## Pt2Al (P63/mmc, no. 194)
HSE06 hybrid DFT results
remark: without LO-TO splitting
ω_max(Γ): 328 cm-1

## LuGaSn2 (P4/nmm, no. 129)
PET-OMAD-S (machine-learned potential) results
remark: without LO-TO splitting
ω_max(Γ): 159 cm-1

## Hf5Si2N3 (R-3m)
PET-OMat-S (machine-learned potential) results
remark: without LO-TO splitting
ω_max(Γ): 526 cm-1

## TaRh (P21/m, no. 11)
GGA-PBEsol results
remark: without LO-TO splitting
ω_max(Γ): 212 cm-1

## PtNi7 (P-6m2)
PET-OMat-S (machine-learned potential) results
remark: without LO-TO splitting
ω_max(Γ): 277 cm-1

## Ga2TeSe (P63mc, no. 186)
PET-MAD-S 1.6+D3(BJ) (machine-learned potential) results
remark: without LO-TO splitting
ω_max(Γ): 296 cm-1

## Ta3Ru3Ga2 (R3m)
PET-MAD-S 1.6 (machine-learned potential) results
remark: without LO-TO splitting
ω_max(Γ): 217 cm-1

## SrPb2Te3 (Immm, no. 71)
r2SCAN meta-GGA results
remark: without LO-TO splitting
ω_max(Γ): 139 cm-1